Simulation summary

crystal, symmetry, functional, result
K2CuCl3F, "Amm2, No. 38", r²SCAN+rVV10 shifted to the HSE06 gap, n(0) 1.64; high-frequency dielectric constant ε_∞ 2.68; 589 nm refractive index 1.68; zero-frequency electronic birefringence Δn(0) 0.169; birefringence value (Δn) at λ = 589 nm 0.211; ν_d 16
BaPtSb, "P-6m2, No. 187", r²SCAN+rVV10, unscreened Drude ħω_p 4.31 eV; lowest principal unscreened plasma frequency 1.66 eV; position of the lowest plasmon resonance 2.95 eV; interband absorption onset energy 0.40 eV; width of the transparent region above the plasmon frequency 0.00 eV; −Re(ε)/Im(ε) at a wavelength of 633 nm 0.43
ZrTiFe, "Imma, No. 74", r2SCAN, nearest-neighbour bond length d(Ti–Fe) 2.59 Å; nearest-neighbour bond length d(Zr–Fe) 2.93 Å
Ba4AuGa, "C2/c, No. 15", r2SCAN, magnetization M 0.02 Bohr magnetons per atom
PtGe, "P63/mmc, No. 194", r2SCAN, unscreened Drude ħω_p 7.52 eV; lowest principal unscreened plasma frequency 6.56 eV; position of the lowest plasmon resonance 17.76 eV; −Re(ε)/Im(ε) at a wavelength of 633 nm 0.60; α_s (opaque sample) 33 %; T_vis of a 10 nm film 28 %
Pd3P2S8, "P-3m1, No. 164", r²SCAN+rVV10, hole effective mass in the ab plane 1.6 mₑ; hole mass parallel to the c-axis 2.1 mₑ
Sr3PtSb2, Pnma, r²SCAN+rVV10, calculated spin-orbit-corrected direct band-gap energy 0.16 eV
Fe13Si2, "P-1, No. 2", r2SCAN, elastic modulus c24 23.9 GPa; elastic modulus c25 32.7 GPa; elastic modulus c26 -7.9 GPa; elastic modulus c34 -25.1 GPa; elastic modulus c35 13.0 GPa; elastic modulus c36 7.4 GPa
C18H18CuN8O16, "P-1, No. 2", r²SCAN+rVV10, average electron effective mass 24.00 mₑ
La2IrCu3Ga4, "P-4m2, No. 115", r2SCAN, occupation n_3d per Cu atom 9.7; Cu 3d-band center vs. E_F (occupied states) -3.31 eV; occupation n_4s per Ga atom 1.2; Ga 4s-band center vs. E_F (occupied states) -6.50 eV; occupation n_4p per Ga atom 2.3; Ga 4p-band center vs. E_F (occupied states) -2.72 eV
Ca4Ag3Bi8, "P-4m2, No. 115", r²SCAN+rVV10, electronic density of states at the Fermi level N(E_F) 0.54 per eV per atom
SrFeCr2O8, C2/m, r²SCAN+U, local magnetic moment on Fe 3.45 μB; local magnetic moment on Cr 0.03 μB